DFT results

Compound; Symmetry; Theory; Result
monoclinic CsInSe2 (cesium indium selenide); C2/c; r2SCAN+rVV10; band centre from the valence band top (filled shells, Se 4p) -1.28 eV
monoclinic AuScAs2O7; C2; r²SCAN; "electron mass (at 6° from [101]) 0.41 m_e; electron mass (at 22° from c) 0.60 m_e; electron mass (along b) 0.70 m_e"
tetragonal RbCaBi intermetallic; P4/nmm; r2SCAN+rVV10; volume 42 Å³ per atom
monoclinic Ba3SrCo4O12 (barium strontium cobalt oxide); Pm; r2SCAN+U; density 5.91 g/cm³
CoFeF6; P-1; HSE; calculated least direct gap 3.91 eV
Ba3YPd2O9; P-3m1; r²SCAN; "states at the Fermi level per eV per atom of its element (Ba 5d) 0.086; states at the Fermi level per eV per atom of its element (Y 4d) 0.039; states at the Fermi level per eV per atom of its element (Pd 4d) 1.17; states at the Fermi level per eV per atom of its element (O 2p) 0.59"
ScWN3; P21/m; r²SCAN; elastic constant (C46) 20.4 GPa
monoclinic Sr3BiMn2Ti2O12; C2/m; r2SCAN+U shifted to the HSE06 gap; "refractive index at 589 nm (at 33° from a) 3.32; refractive index at 589 nm (at 54° from c) 2.60; refractive index at 589 nm (along b) 2.62"
Ni3GeP; Cm; r²SCAN; formation energy -0.3 eV per atom
tetragonal V5WMn4 intermetallic; P4/mmm; r²SCAN; formation energy -0.2 eV per atom
LiCm(CN2)2; P21/m; r²SCAN; "electron mass (along b) 3.4 m_e; electron mass (at 7° from [101]) 15 m_e; electron mass (at 26° from a) 28 m_e"
rhombohedral Li2ZnSnF6 (lithium zinc tin fluoride); R3; r²SCAN; formation energy -2.7 eV per atom
CuInBr4; P-42c; r2SCAN+rVV10; "electron density of states mass 0.37 m_e; effective density of conduction states at 300 K 5.7e+18 per cm³; distance to the next conduction band 0.67 eV; hole mass 6.2 m_e; hole density of states mass 10 m_e; effective density of valence states at 300 K 7.9e+20 per cm³"
tetragonal Ni12ZnAs3 (nickel zinc arsenide); P4/mmm; r²SCAN; magnetic moment 0.0 μB per atom
tetragonal VWPt4 intermetallic; P4/mmm; r²SCAN; "plasma frequency 5.07 eV; rms Fermi velocity 4.97 ×10⁵ m/s; resistivity times mean free path 11.7 ×10⁻¹⁶ Ω m²; lowest plasma frequency 2.78 eV; highest plasma frequency 5.89 eV; resistivity times mean free path along best axis 8.96 ×10⁻¹⁶ Ω m²"
cubic Na4Al3Si3O12Br; P-43n; HSE; "calculated least direct gap 6.08 eV; calculated band gap with spin-orbit coupling 5.94 eV; calculated least direct gap with spin-orbit coupling 5.94 eV"
cubic Li3NpN3 (lithium neptunium nitride); Pm-3m; r²SCAN; "field gradient's asymmetry (N) 0.00; quadrupole coupling size (N) 0.217 MHz; highest NQR line (N) 0.163 MHz"
tetragonal Nb2Rh2GaSb (niobium rhodium gallium antimonide); I-42d; r²SCAN; "quadrupole coupling size (Sb) 22.6 MHz; highest NQR line (Sb) 6.78 MHz"
monoclinic K2LaAcS4 (potassium lanthanum actinium sulfide); P2/m; r2SCAN+rVV10 shifted to the HSE06 gap; "refractive index at long wavelengths 2.11; electronic permittivity 4.43; refractive index at 589 nm 2.20; birefringence at long wavelengths 0.106; birefringence at 589 nm 0.129; Abbe number 16"
Sr2MgPt3Ga4; P-4m2; r²SCAN; "nearest neighbours (Pt–Ga) 2.54 Å; nearest neighbours (Mg–Ga) 2.66 Å; nearest neighbours (Sr–Pt) 3.31 Å"
hexagonal CaInGa intermetallic; P6_3mc; r²SCAN; volume 24 Å³ per atom
CuZnRuO4; Imma; r2SCAN+U; volume 11 Å³ per atom
triclinic Rb3Ga(IO3)6; P-1; r²SCAN; "mean Bader basin volume (Rb) 25.7 Å³; mean Bader basin volume (Ga) 7.2 Å³; mean Bader basin volume (I) 16.2 Å³; mean Bader basin volume (O) 16.2 Å³"
ZrHSeI; R3m; r2SCAN+rVV10; calculated band gap 1.8 eV